{"formula": "SnGe7", "sg": "P3m1", "case": "neutral Ge vacancy (site 3 of 7), 32-atom cell", "xc": "HSE03", "remark": "doubtful: the step to a band edge, which was taken from another method's bands, may not hold here", "calculated gap between filled and empty levels [eV]": 0.000}